Within N12-SX, As4S3O (P1) (-1.5% equibiaxial strain in (001)) is found to have a calculated E_g (direct) of 1.562 eV.